First-principles data

Nb5 Sb2 Zn1 (space group No. 140); r²SCAN; Nb 4d contribution to N(EF) in states per eV per Nb atom 0.82; Zn 3d contribution to N(EF) in states per eV per Zn atom 0.025; Sb 5s contribution to N(EF) in states per eV per Sb atom 0.014; Sb 5p contribution to N(EF) in states per eV per Sb atom 0.13
Co1 Ir4 La2 P3 (space group No. 115); r²SCAN; La 5d contribution to N(EF) in states per eV per La atom 0.43; La 4f contribution to N(EF) in states per eV per La atom 0.094; Co 3d contribution to N(EF) in states per eV per Co atom 0.87; Ir 5d contribution to N(EF) in states per eV per Ir atom 0.37; P 3p contribution to N(EF) in states per eV per P atom 0.17
Al2 Fe3 Ge3 (space group No. 2); r²SCAN; Fe 3d contribution to N(EF) in states per eV per Fe atom 0.15; Al 3p contribution to N(EF) in states per eV per Al atom 0.033; Ge 4s contribution to N(EF) in states per eV per Ge atom 0.004; Ge 4p contribution to N(EF) in states per eV per Ge atom 0.035
In2 Mg1 Pd8 (space group No. 12); r²SCAN; Pd 4d contribution to N(EF) in states per eV per Pd atom 0.29; In 5s contribution to N(EF) in states per eV per In atom 0.063; In 5p contribution to N(EF) in states per eV per In atom 0.30
B2 Hf2 Mn1 (space group No. 127); r²SCAN; Hf 5d contribution to N(EF) in states per eV per Hf atom 0.21; Mn 3d contribution to N(EF) in states per eV per Mn atom 0.67; B 2p contribution to N(EF) in states per eV per B atom 0.12
Be12 Fe1 (space group No. 139); r²SCAN; Fe 3d contribution to N(EF) in states per eV per Fe atom 0.98
Al2 Ir3 Nb1 (space group No. 123); r²SCAN; Nb 4d contribution to N(EF) in states per eV per Nb atom 0.69; Ir 5d contribution to N(EF) in states per eV per Ir atom 0.23; Al 3p contribution to N(EF) in states per eV per Al atom 0.082
La2RhGe6 (space group P-3m1); r²SCAN; La 5d contribution to N(EF) in states per eV per La atom 0.24; La 4f contribution to N(EF) in states per eV per La atom 0.11; Rh 4d contribution to N(EF) in states per eV per Rh atom 0.28; Ge 4s contribution to N(EF) in states per eV per Ge atom 0.045; Ge 4p contribution to N(EF) in states per eV per Ge atom 0.22
S1 Sb1 Y3 (space group No. 62); r2SCAN+rVV10; Y 4d contribution to N(EF) in states per eV per Y atom 0.55; Sb 5s contribution to N(EF) in states per eV per Sb atom 0.014; Sb 5p contribution to N(EF) in states per eV per Sb atom 0.049; S 3p contribution to N(EF) in states per eV per S atom 0.051
Ba2Mg2Zn15 (space group R-3m); r²SCAN; Ba 5d contribution to N(EF) in states per eV per Ba atom 0.98; Zn 3d contribution to N(EF) in states per eV per Zn atom 0.007
Mo8 Sc1 Zr3 (space group No. 160); r²SCAN; Sc 3d contribution to N(EF) in states per eV per Sc atom 0.43; Zr 4d contribution to N(EF) in states per eV per Zr atom 0.49; Mo 4d contribution to N(EF) in states per eV per Mo atom 0.47
Ag4 Eu1 In8 (space group No. 139); r²SCAN; Eu 5d contribution to N(EF) in states per eV per Eu atom 0.42; Eu 4f contribution to N(EF) in states per eV per Eu atom 0.31; Ag 4d contribution to N(EF) in states per eV per Ag atom 0.052; In 5s contribution to N(EF) in states per eV per In atom 0.13; In 5p contribution to N(EF) in states per eV per In atom 0.28